DFT results

NaK5P2 (P3m1); GGA-PBEsol (remark: doubtful: the gap is so narrow that the bands may be inverted); effective mass of electrons 0.11 mₑ
1T-hafnium diselenide, +1.5% uniaxial strain parallel to [1-100]; HLE17 (remark: doubtful); effective mass of electrons 0.56 mₑ
C14H14Cl2CdN2O (P-1); LDA (remark: doubtful); effective mass of electrons 3.43 mₑ
C28H22O2S4 (P21/c), under 1.5 GPa pressure; LDA; effective mass of electrons 1.93 mₑ
PtS2Cl6 (P-1), under 1 GPa pressure; HSE06+D3(BJ) (remark: doubtful); effective mass of electrons 0.78 mₑ
BeCuGaTe3 (Cc); GGA-PBEsol; effective mass of electrons 0.24 mₑ
WTe2 (tungsten ditelluride) (P-6m2), biaxially strained by -0.5% in the (0001) plane; TASK; effective mass of electrons 0.45 mₑ
Bi3SbV4O16 (P2); vdW-DF-C09; effective mass of electrons 1.41 mₑ